First-principles data

LiFeSSe (11-20) [P3m1], 5.3-Å-thick slab
functional: r2SCAN
remark: doubtful
calculated energy band gap: 0.00 eV